Sb substituting for P (site 2 of 4) in In7AlP4As4 [Cm] (1 in 12) was studied in r²SCAN, where its a-axis lattice constant equals 7.321 angstrom, its unit cell dimension b equals 4.227 angstrom, its lattice parameter c equals 27.73 angstrom, its mean dopant-site bond length (CN = 4) equals 2.766 angstrom and its volume change per atom equals 1.339 %.
Hf_W in Ta2WN3 [P3, no. 143] (substituted fraction x = 1/6) was studied in r²SCAN (remark: doubtful), where its energy of substitution equals -4.7 eV.
Within vdW-DF-cx, the (100) Ir5Pt surface [Cmmm, no. 65] (7.7 Å thick film) is found to have a work function φ of 5.6 eV.
Ru_Fe (10-fold site) in Fe2Te [P-3m1, no. 164] (substituted fraction x = 1/16) was studied in r2SCAN+D3(BJ), where its electronic density of states near the Fermi level (within about 0.4 eV) equals 0.585 states/eV per atom, its spin polarization near the Fermi level equals -23.09 %, its M_tot per cell equals 43.39 μ_B and its maximum local spin moment equals 2.956 μ_B.
A sheet of CaTlTeI [R3m, no. 160] (1L nanosheet) was studied in r2SCAN+rVV10 (remark: doubtful), where its conduction band minimum below the vacuum level equals 3.5 eV.
A neutral S vacancy (site 1 of 2) in Y8CP3S4 [R-3m] (32-atom cell) was studied in r²SCAN, where its electronic density of states near the Fermi level (within about 0.4 eV) equals 0.335 states/eV per atom.
Within PET-OMAD-S (machine-learned potential), Y3CuZn2 [P4/mmm, no. 123] is found to have an incompressibility of 63 GPa.
RaCa2As2 [P-3m1, no. 164] was studied in HISS+SOC (remark: doubtful), where its directionally averaged hole effective mass (harmonic mean) equals 0.583 m0.
Within LAK, Sb_Sn (site 3 of 3) in Cu4Sn3Bi [Pmm2, no. 25] (Sb doping level: 16.7%) is found to have an electronic density of states near the Fermi level (within about 0.4 eV) of 0.336 states/eV per atom.
Within r2SCAN+SOC, Ba substituting for Sr in SrNi2Si2N [I4/mmm] (1 in 5) (remark: doubtful: it includes the strain energy of another functional's geometry) is found to have an energy of substitution of 0.5 eV.
Within r²SCAN, Cd substituting for Cu in CuMoO4-III [P-1] (1 in 4) (remark: not the ground state) is found to have a M_tot per cell of 3 μ_B and a maximum local spin moment of 0.689 μ_B.
Within r²SCAN, Co3C2Se2O10 [C2/m, no. 12] is found to have an a-axis lattice constant of 9.167 angstrom, a unit cell dimension b of 6.466 angstrom and a lattice parameter c of 7.786 angstrom.
the (110) Ba5Sr4Mg surface [P4/mmm, no. 123] (6.1 Å thick film) was studied in GGA-PBEsol, where its surface energy σ equals 0.4 J/m^2.
Within SOGGA, a neutral H interstitial in Na3Ca3AlSb4 [P63mc] (44-atom cell) is found to have a theoretical max. energy gap near EF of 0.364 eV and a theoretical electronic gap between occupied and empty levels of 0.000 eV.
Within HSE06, the (100) Hg3Zn2Te5 surface [C2, no. 5] (15.0 Å thick film) is found to have a surface energy σ of 0.4 J/m^2.
Within r2SCAN+rVV10, Bi substituting for Se (site 3 of 3) in Mo4Se3Te5 [Pm] (1 in 6) is found to have an a-axis lattice constant of 5.987 angstrom, a unit cell dimension b of 3.468 angstrom, a lattice parameter c of 14.02 angstrom, a mean dopant-site bond length (CN = 3) of 2.871 angstrom and a volume change per atom of 0.818 %.
Within HSE06, Cu_i^{0} in NaAgV2O4F4 [P2/c, no. 13] (supercell size: 48 atoms) (remark: doubtful) is found to have a theoretical max. energy gap near EF of 1.355 eV.
HfZr2Ru3Ge2Si [Amm2, no. 38] was studied in MACE-MPA-0 (machine-learned potential), where its mean atomic volume equals 16 A^3/atom.
Within GGA-PBEsol, Al_In in α′-Ag3In (substituted fraction x = 1/8) (remark: doubtful) is found to have an electronic density of states near the Fermi level (within about 0.4 eV) of 0.312 states/eV per atom.
A neutral H interstitial in Ba2Pt6SnGe [C2/m] (30-atom cell) was studied in mBEEF, where its electronic density of states near the Fermi level (within about 0.4 eV) equals 0.330 states/eV per atom.
Within r²SCAN, Rb substituting for K (site 2 of 2) in K2CaHfSe4 [P2/m] (1 in 8) is found to have an a-axis lattice constant of 7.213 angstrom, a unit cell dimension b of 4.081 angstrom, a lattice parameter c of 7.962 angstrom, a mean dopant-site bond length (CN = 6) of 3.261 angstrom and a volume change per atom of 0.953 %.
Mo_Fe in FePd3 [P6_3/mmc, no. 194] (substituted fraction x = 1/6) was studied in r2SCAN+rVV10, where its electronic density of states near the Fermi level (within about 0.4 eV) equals 0.689 states/eV per atom, its spin polarization near the Fermi level equals -38.92 %, its M_tot per cell equals 21.93 μ_B and its maximum local spin moment equals 3.633 μ_B.
the (110) Cs2NaFeCl6 double perovskite surface [Fm-3m, no. 225] (7.3 Å thick film) was studied in HSE06, where its magnetic moment per atom equals 0.5 μB per atom.
Within GGA-PBEsol, the (110) MoCr surface [Fd-3m, no. 227] (8.5 Å thick film) is found to have a work function φ of 4.8 eV.